Simulation summary

| Compound | Space group | Case | Method | Remark | Result | measured |
|---|---|---|---|---|---|---|
| Au4Cd2Sn3BiSb2 | I-42m | - | MACE-MPA-0 (machine-learned potential) | - | elastic constant C44 7.57 GPa; Poisson's ratio from the Hill-averaged bulk and shear moduli 0.415; longitudinal sound speed in the polycrystalline material 2.812 km s⁻¹; aggregate shear-wave velocity VS 1.071 km s⁻¹; θD from elastic constants 122.4 K | - |
| SrHgSi | P6₃/mmc, #194 | - | DFT (r2SCAN) | - | lowest optical-branch frequency at the BZ center (negative for an imaginary mode) 51.05 cm-1 | - |
| SrIr₃Ga₂ | P6/mmm, #191 | - | PET-OMat-S (machine-learned potential) | - | elastic constant C44 75.44 GPa; Poisson's ratio from the Hill-averaged bulk and shear moduli 0.302; longitudinal sound speed in the polycrystalline material 4.421 km s⁻¹; aggregate shear-wave velocity VS 2.354 km s⁻¹; θD from elastic constants 298.3 K | - |
| Sr₂TaNbF₁₄ | Pm, #6 | +1.5% biaxial strain in the (001) plane, other dimensions held | DFT-PBEsol | - | strain energy 2.065 meV per atom; mean in-plane normal stress in the tension-positive convention 1.596 GPa | - |
| SrCdOTe | P6₃mc, #186 | on the lattice of SrZnOTe | r2SCAN+D3(BJ)-ATM | - | lowest optical-branch frequency at the BZ center (negative for an imaginary mode) 46.14 cm-1; relative permittivity εr (electronic contribution, averaged over directions) 5.675; orientationally averaged refractive index in the long-wavelength limit 2.382 | - |
| Sr₂AgAs | Fm-3m, #225 | - | PET-MAD-S 1.6 (machine-learned potential) | - | longitudinal sound speed in the polycrystalline material 3.574 km s⁻¹; aggregate shear-wave velocity VS 2.044 km s⁻¹; θD from elastic constants 222.1 K | - |
| CaTiIrIn | F-43m, #216 | - | DFT (r2SCAN) | without LO-TO splitting | highest-frequency Γ mode without LO–TO splitting 269 cm-1 | - |
| Y₂ZrP₃ | I4/mmm, #139 | +1% biaxial strain in the (001) plane | r2SCAN+SOC | - | DOS near EF (about ±0.2 eV) 0.259 states/eV per atom; strain energy 3.484 meV per atom; mean in-plane normal stress in the tension-positive convention 2.578 GPa | - |
| BaSrMgAs2 | Cmc21 | at 0.5 GPa | DFT-PBEsol | without LO-TO splitting | highest-frequency Γ mode without LO–TO splitting 275 cm-1 | - |
| TiAg₂ | I4/mmm, #139 | - | OFR2 | doubtful: it includes the strain energy of another functional's geometry | ΔE (vs. P4/nmm phase) 68.13 meV per atom | - |
| RbVOCl4 | C2 | - | DFT-PBEsol | doubtful | average electron effective mass 2.68 m0 | - |
| Ge₇C | Amm2, #38 | - | HISS | - | volume per atom 20 Å³ per atom | - |
| Ba₃MoO₆ | C2/m, #12 | +1.5% biaxial strain in the (001) plane | AK13 | - | calculated energy band gap 2.6 eV | - |
| BaAl₂O₄ | Ama2, #40 | - | revPBE0 | - | calculated energy band gap 6.5 eV | BaAl2O4 (P63): band gap = 5.8 eV (approximate) |
| Ca₂CdIBr₅ | Cm, #8 | +2.4% uniaxial strain along [010], other dimensions held | r2SCAN+D3(BJ) | - | lowest optical-branch frequency at the BZ center (negative for an imaginary mode) 31.63 cm-1 | - |
| ZrRhBi | F-43m | - | MACE-MPA-0+D3(BJ) (machine-learned potential) | - | longitudinal sound speed in the polycrystalline material 4.707 km s⁻¹; aggregate shear-wave velocity VS 2.399 km s⁻¹; θD from elastic constants 287.3 K | - |